Simulation summary

Crystal & Space group & Theory & Magnetization M [μB per atom] \\
\hline
Nb$_{5}$Ga$_{4}$ & P6$_{3}$/mcm, No. 193 & r²SCAN & 0.00 \\